Calculated properties

With PBE0@PBE, we obtain for an isolated sheet of PbZnTe2 a computed band-gap energy of 2.35 eV.